prereaction complex for gas-phase formation of IrH₂I(PF₃)₃ from IrH(PF₃)₃ and HI by oxidative addition (OA), singlet state by PBE0-D3(BJ)//ωB97X-D3(BJ) (remark: not checked against measurements) → relative enthalpy at 298 K (vs. separated reactants) -56.1 kJ mol⁻¹
the reactant complex of the gas-phase oxidative addition Ru(acac)2(CO) + HI → RuH(acac)2I(CO), singlet; acac: acetylacetonate by PW6B95-D3(BJ)//ωB97X-D3(BJ) (remark: not checked against measurements) → relative enthalpy at 298 K (vs. separated reactants) -44.8 kJ mol⁻¹
an intermediate of the gas-phase addition Nb((CH3)3CN)(N(CH3)2)3 + BCl3 → Nb(BCl2NC(CH3)3)(N(CH3)2)3Cl, singlet, with both the old and the new bonds by ωB97M-V//ωB97X-D3(BJ) (remark: not checked against measurements) → relative enthalpy at 298 K (vs. separated reactants) -137.9 kJ mol⁻¹
the product complex of the gas-phase protolysis WH2Cp2 + PH3 → WH2(PH2)Cp + CpH, singlet by ωB97M-V//ωB97X-D3(BJ) (remark: not checked against measurements) → relative enthalpy at 298 K (vs. separated reactants) 40.5 kJ mol⁻¹
prereaction complex for gas-phase formation of CuHBrCl from CuCl and HBr by oxidative addition (OA), singlet state by r2SCAN-D4//ωB97X-D3(BJ) (remark: not checked against measurements) → relative enthalpy at 298 K (vs. separated reactants) -103.1 kJ mol⁻¹
an intermediate of the gas-phase reaction Hf(N(CH3)2)3Cp + Si(NH2)4 → Hf(N(CH3)2)2(NH2)Cp + Si(NH2)3(N(CH3)2), singlet, with both the old and the new bonds; second reactant: a molecular model of an amino group; surface modeled: silicon nitride by PW6B95-D3(BJ)//ωB97X-D3(BJ) (remark: not checked against measurements) → relative enthalpy at 298 K (vs. separated reactants) -57.5 kJ mol⁻¹
intermediate along the Pt(CH₃)₂(CO)₂ + Si₂H₆ → Pt(SiH₃)(CH₃)(CO)₂ + SiH₃CH₃ silylation pathway in the gas phase, singlet state, reacting bonds present: old Pt–C and new Pt–Si only by ωB97M-V//ωB97X-D3(BJ) (remark: not checked against measurements) → relative enthalpy at 298 K (vs. separated reactants) -29.6 kJ mol⁻¹
product complex of the gas-phase protolysis Co(EtCp)2 + CH3OH → Co(CH3O)(EtCp) + EtCpH, doublet; EtCpH: 1-ethylcyclopentadiene by ωB97M-V//ωB97X-D3(BJ) (remark: not checked against measurements) → relative enthalpy at 298 K (vs. separated reactants) 51.2 kJ mol⁻¹
product complex of the gas-phase abstraction Ni(tmeda)Cl2 + NH2 → Ni(CH3N(CH3)CH2CHN(CH3)CH3)Cl2 + NH3, doublet; tmeda: tetramethylethylenediamine by PBE0-D3(BJ)//ωB97X-D3(BJ) (remark: not checked against measurements; spin-contaminated) → relative enthalpy at 298 K (vs. separated reactants) -133.3 kJ mol⁻¹
encounter complex for gas-phase conversion of RhCl(CO)₂ and Ga(CH₃)₃ into Rh(CH₃)(CO)₂ and Ga(CH₃)₂Cl by ligand exchange, singlet state by PBE0-D3(BJ)//ωB97X-D3(BJ) (remark: not checked against measurements) → relative enthalpy at 298 K (vs. separated reactants) -116.5 kJ mol⁻¹
reactant-side complex (gas-phase protolysis, Mo(NH₂)₂Cl₃ + NH₃ → Mo(NH₂)₃Cl₂ + HCl), doublet state by PW6B95-D3(BJ)//ωB97X-D3(BJ) (remark: not checked against measurements) → relative enthalpy at 298 K (vs. separated reactants) -83.3 kJ mol⁻¹
reactant-side complex (gas-phase protolysis, Sc(NH₂)Br₂ + NH₃ → Sc(NH₂)₂Br + HBr), singlet state by ωB97M-V//ωB97X-D3(BJ) (remark: not checked against measurements) → relative enthalpy at 298 K (vs. separated reactants) -136.4 kJ mol⁻¹